Computed values

orthorhombic ordered In0.6Ga0.2Al0.2Sb in Imm2 by DFT-PBEsol → average volume per atom 32.2 Å³ per atom
tetragonal Ru3Nb2 in I4/mmm by DFT-r2SCAN → average volume per atom 15.6 Å³ per atom